compound & space group & case & experiment & method & remark & result \\
\hline
SrCu3 & R-3m & Ag substituting for Cu (site 1 of 2), 8.33% Ag & - & DFT (PBEsol) & - & DOS near EF (about ±0.4 eV) 0.398 states/eV per atom \\
AuCu4(101) surface & I4/mmm, #139 & film thickness 10.7 Å & Cu0.8Au0.2 (alloy): mean surface energy = 1.16 J/m² (1123 K) & MS0 & doubtful: it includes the strain energy of another functional's geometry & E_surf 1.49 J/m² \\
Sr2In3Bi2(110) surface & C2/m, #12 & film thickness 4.7 Å & - & DFT (PBEsol) & - & ⟨dNN⟩ 3.132 angstrom; slab thickness d between the centres of the outermost atoms 3.152 angstrom; minimum atomic pair distance r_min 2.990 angstrom \\
scandium sesquiselenide & R-3, #148 & tin-for-scandium substitution (Sn_Sc) (site 3 of 3), on 1 of 16 sublattice sites & - & r2SCAN meta-GGA & - & lattice constant a 6.721 angstrom; unit-cell edge length c 19.06 angstrom; mean distance between the dopant and its 6 nearest neighbours 2.811 angstrom; volumetric strain based on volume per atom 0.736 % \\